Simulation summary

compound; method; remark; ΔE_rxn (species adsorbed separately) [eV]
CHCHCCHCHO + O → CCHCCHCHO + OH reaction with all species adsorbed on Ru(0001); optB88-vdW//rev-vdW-DF2; not checked against measurements; 0.46